compound; space group; system; functional; remark; result
the gas-phase dissociation AlH3(NHMe2) → AlH3 + HNMe2; -; -; CCSD(T)//ωB97X-D3(BJ); not checked against measurements; 0 K bond dissociation energy 1.39 eV
Al₃Zr (zirconium trialuminide); I4/mmm, #139; Zr self-interstitial (Zrᵢ), Strukturbericht D0_23, non-split, open-site interstitial, lowest E_f of those found; r2SCAN + dilute-defect thermodynamics; not checked against measurements; "E_f^eff (300 °C, stoichiometric) 3.71 eV; apparent activation energy of defect formation at 300 °C for a 0.2 at.% Al excess 5.29 eV; apparent activation energy of defect formation at 300 °C for a 0.2 at.% Zr excess 2.47 eV"
amorphous indium-zinc oxide (5:1 In:Zn); -; "O atom (bonded to 3 In and 1 Zn; 3.90 Å from the defect) at an O vacancy holding two H (charge 0; as two H on metals; the missing O was bonded to 4 In and 1 Zn; nearest metals Zn at 1.7 Å, In at 2.4 Å, In at 2.6 Å, In at 2.7 Å and In at 2.7 Å)"; DFT-r2SCAN; "such values missed their lab check; a learned potential made the glass"; "¹⁷O QCC (C_Q) -3.26 MHz; EFG tensor asymmetry 0.61"
rhombohedral barium metatitanate; R3m, #160; Cu incorporated on the Ba sublattice (Cu_Ba); DD-RSH-CAM; -; "closest copper–oxygen distance, charge state +1 1.86 Å; off-center displacement of Cu (charge state +1) 1.48 Å; closest copper–oxygen distance, charge state 0 1.96 Å; off-center displacement of Cu (charge state 0) 1.37 Å; closest copper–oxygen distance, charge state -1 2.18 Å; off-center displacement of Cu (charge state -1) 0.76 Å"
NiCl₂ (bulk); R-3m; etch reaction NiCl2(s) + PMe3(g) → NiCl2(PMe3)(g); rev-vdW-DF2//r2SCAN+rVV10; "only r2SCAN+rVV10 has a lab check's verdict; a structure isn't fully relaxed; another spin state is close in energy"; overall ΔE per removed atom 0.09 eV
Si; Fd-3m; under a constant hydrostatic pressure of 8 GPa, in tension along [100], other stresses relaxed, stress and strain counted from the hydrostatic state; DFT-r2SCAN; "not checked against measurements; approximate; only a few wavevectors were tested"; "true stress at the onset of the first instability (elastic) 31.7 GPa; tensile ε_eng at instability onset 20.4 %"
a-Si₃N₄ slab terminated by NH₂ (4.3 nm⁻²) and NH (4.3 nm⁻²); -; "tetrakis(dimethylamido)titanium adsorbed on a full inhibitor layer of acetic acid (bound by AcOH + NH2* → C2H3O2* + NH3; 4.3 per nm²), less one molecule per cell,, supercell area 1.16 nm², p_gas = 10 Pa"; transition-state theory on HSE06-D3(BJ)//r2SCAN+rVV10; "not checked against measurements; one patch of a glass that a learned potential made; the slab has a lower form; with estimated vibrations"; log10 θ_mol,eq (fractional, non-reactive) at 250 °C -7.3
the reaction HCO* → CH* + O* on W(110); -; -; harmonic transition-state theory on rev-vdW-DF2; this method missed its lab check on barriers; "log₁₀ of the forward rate constant kf (s⁻¹) at 200 °C 11.6; log₁₀ of the forward rate constant kf (s⁻¹) at 300 °C 11.9; log₁₀ of the forward rate constant kf (s⁻¹) at 400 °C 12.1; 300 °C reverse rate constant per site at unit coverages, log10(k/s⁻¹) -5.9"
Ge-doped 4H-SiC (P6₃mc, 3.0×10²¹ cm⁻³, 6.25% of Si sites substituted); -; periodic supercell, dopant charge state q = 0, h site next to 4 C, undoped r2SCAN cell parameters, site point group 3m, SOC not included; HSE06 on r2SCAN geometries; "not checked against measurements; another form is close in energy, and other methods may prefer it"; "conduction band velocity renormalization v/v_undoped at the nominal Fermi level for one electron per dopant (corrected for Brillouin-zone folding) 0.98; spectral weight retained by the unfolded CB at the energy that one electron per dopant would fill it to 98 %; Ge character of the conduction band at the Fermi level corresponding to one electron per dopant 2.9 %; wavefunction weight of the undoped conduction band on the replaced atom, at the nominal Fermi level for one electron per impurity atom 4.5 %"
bare Mo(110) versus amorphous Si3N4 with 4.3 NH2 and 4.3 NH per nm²; -; "initial uptake of dicarbonyl(methylcyclopentadienyl)(nitrosyl)molybdenum after the inhibitor (dimethylamino)trimethylsilane (100 Pa; a layer with a one-molecule gap in each cell wherever it stays), precursor at 10 Pa"; transition-state theory on rev-vdW-DF2//r2SCAN+rVV10 (no better than guessing on published processes); "this method missed its lab check on sticking probabilities; first steps on ideal surfaces, not a film's selectivity; one patch of a glass that a learned potential made; the slab has a lower form; this approach missed its lab check on selectivity; uptake on Mo(110) may be too high"; "log10 of the uptake rate ratio of Mo(110) to Si₃N₄ at 150 °C 12.9; log10 of the uptake rate ratio of Mo(110) to Si₃N₄ at 250 °C 11.5; log10 of the uptake rate ratio of Mo(110) to Si₃N₄ at 350 °C 10.5"
H solute at the Σ5(210)[001] STGB in fcc Rh; -; most stable interstitial segregation site, A = 0.81 nm² per solute atom; DFT-r2SCAN; this method missed its lab check; ΔE_seg from a bulk Rh interstitial site (negative = attractive) -0.46 eV
substoichiometric antipolar Pbca ZrO₂ missing 6.25% of its oxygen atoms, with the vacancies uncompensated; -; Zr₃₂O₆₀ periodic cell, no epitaxial constraint, relaxed lattice; DFT-r2SCAN; not checked against measurements; relative energy with respect to the ferroelectric Pca2_1 phase -15.3 meV per formula unit